Calculated properties

near-interfacial V_O in an amorphous Al₂O₃/SiO₂ bilayer, both layers amorphous (0.5 Å into the amorphous Al2O3 from interface 2) was studied in r²SCAN (remark: one site in one model; a metastable level in HSE06; includes a wider rearrangement of the stack; a lower structure may be missing; the same calculation in HSE06 missed its lab check), where its transition level above valence band of amorphous Al2O3 (+2/+1) equals 3.11 eV.